Computed values

| Crystal | Symmetry | Case | Theory | Remark | Surface energy [J/m2] |
|---|---|---|---|---|---|
| monoclinic Ba$_2$SrB$_2$O$_6$ | #12 | (100) surface plane, thickness t = 8.5 Å | SevenNet-l3i5+D3(BJ) (machine-learned potential) | - | 0.9 |
| MgMnGe | P4/nmm | (100) surface, 3.8 Å film | DFT-LDA | doubtful: it includes the strain energy of another functional's geometry | 1.5 |
| NiIn6Bi2 | P-62m | (10-10) surface, 20.6 Å film | DFT (PBEsol) | doubtful: the cells may differ in a second way, such as a distortion that only some of them made, so their differences needn't come from the stated change | 0.4 |
| tetragonal Sr$_2$Ca | #139 | (110) surface plane, thickness t = 5.8 Å | hybrid DFT (HSE06) | doubtful: it includes the strain energy of another functional's geometry | 0.4 |
| hexagonal RhNi$_3$ | #194 | (0001) surface plane, thickness t = 6.1 Å | DFT (PBEsol) | - | 2.2 |
| tetragonal Hf$_2$ZrNi | #123 | (110) surface plane, thickness t = 11.2 Å | hybrid DFT (HSE06) | doubtful: it includes the strain energy of another functional's geometry | 1.6 |
| tetragonal Cr$_4$Al | #87 | (110) surface plane, thickness t = 18.1 Å | hybrid DFT (HSE06) | doubtful: it includes the strain energy of another functional's geometry | 3.7 |
| Cd3SSe2 | Cc | (010) surface, 6.4 Å film | Stillinger-Weber (force field) | - | 0.8 |
| NbCoGe | F-43m | (110) surface, 18.0 Å film | hybrid DFT (HSE06) | doubtful: it includes the strain energy of another functional's geometry | 2.8 |
| monoclinic MnCoPt$_2$Ni$_2$ | #10 | (001) surface plane, thickness t = 12.7 Å | BEEF-vdW | doubtful: it includes the strain energy of another functional's geometry | 1.3 |
| GdAu2Si2 | I4/mmm | (100) surface, 4.2 Å film | HSE12s | doubtful: it includes the strain energy of another functional's geometry | 1.2 |
| orthorhombic Mn$_5$Fe$_2$Ni$_3$ | #65 | (110) surface plane, thickness t = 6.9 Å | DFT (PBEsol) | doubtful | 2.6 |
| trigonal PtCuAl | #164 | (11$\bar{2}$0) surface plane, thickness t = 8.5 Å | rev-vdW-DF2 | doubtful: it includes the strain energy of another functional's geometry | 1.6 |
| orthorhombic MgIn$_3$Sn$_2$ | #65 | (010) surface plane, thickness t = 7.1 Å | DFT (r2SCAN) | - | 0.3 |
| Cs2YbCl4 | I4/mmm | (100) surface, 5.3 Å film | r2SCAN+SOC | doubtful: it includes the strain energy of another functional's geometry | 0.2 |
| tetragonal IrCoAl$_2$ | #123 | (110) surface plane, thickness t = 4.1 Å | hybrid DFT (HSE06) | doubtful: it includes the strain energy of another functional's geometry | 2.0 |